Computed values

formula  space group  method  result
Y<sub>2</sub>Pt<sub>9</sub>Al  Cmmm  r2SCAN  stiffness coefficient c<sub>11</sub> 296 GPa; stiffness coefficient c<sub>12</sub> 145 GPa; stiffness coefficient c<sub>13</sub> 138 GPa; stiffness coefficient c<sub>22</sub> 298 GPa; stiffness coefficient c<sub>23</sub> 120 GPa; stiffness coefficient c<sub>33</sub> 359 GPa
C12H17AlK4O18  P-1  r²SCAN+rVV10  electron effective mass m* along a direction tilted 21° from the reciprocal axis a* 9.3 m_e; effective mass of electrons at an angle of 20° to the crystallographic b axis 13 m_e; effective electron mass at 12° to the [1−11] direction 30 m_e
tantalum diselenide  Pm  HSE06  size of the largest magnetic moment inside any tantalum atomic sphere 0.45 μ_B
MnCo<sub>2</sub>  P-3m1  r2SCAN  CIE L* 79; a* (CIELAB colour) 0.00; CIELAB b* (+ yellow, − blue) 1; C* value in CIELAB color space 1